Computed values

According to r2SCAN, Sc3MgC4 (space group Immm) has a shear modulus of 115 GPa and a Young's modulus of 273 GPa.
At the r2SCAN level, a (10-1)-oriented alpha-PbBiVO5 surface shows a surface energy of 0.37 J/m2.